DFT results

SiO₂(0.5 nm)/HfO₂(2.6 nm)/WC heterostructure whose capping and oxygen planes respectively contain 1 Y and 2 C atoms; Tsu-Esaki tunnelling with the PBEsol/HSE06 barrier and PBEsol band mass; log10 of the gate leakage current density: -7.71 A/cm²